r²SCAN run on Zn2Hg2SeS2Te (space group No. 6) finished: formation energy = -0.5 eV per atom
HSE06 run on KNbO3 (space group P4mm), -4.5% uniaxial strain along [001] (remark: doubtful: two programs disagree under PBEsol) finished: mean distance to the nearest neighbour = 2.148 Å, shortest distance from O to its first shell of neighbours = 1.975 Å